We ran PBEsol on the band of the O-H stretch of hydrogen-bonded OH bonded to Si (the 2nd highest in wavenumber of 3 such; one mode per cell) at the reacting site before the step O-H* + SiMe3Cl → O-SiMe3* + HCl on amorphous SiO2 slab bearing 4.1 OH per square nanometer of surface (in-plane cell area of 1.5 nm²) (remark: such values missed their lab check in r2SCAN+rVV10; one small patch, and a learned potential made the glass) and found that its ν̃_harm is 3334 cm^-1.
We ran r²SCAN+rVV10//rev-vdW-DF2 on CH3NC(CH2)NCH* → CH3NCCH2* + HCN* on Ru(10-11) (remark: not checked against measurements) and found that its ΔEr (each adsorbed species calculated separately) is -0.99 eV.